DFT results

Q: What does B3LYP-D4/C-PCM give for the second transition state for In–P bond cleavage in In(OH)2(H2O)-PH2 (InP cluster model) by HF in aqueous solution (6 further explicit waters, etchant at 1 mol/L, a path on which the metal first binds the new group; at this point: In-F forms and In-O breaks)?
A: The In-P distance (bond to the leaving group) is 2.799 Å, the magnitude of the imaginary frequency is 101 cm-1, the In-F distance (forming bond) is 2.669 Å and the angle between the forming bond and the bond to the leaving group is 135 degrees.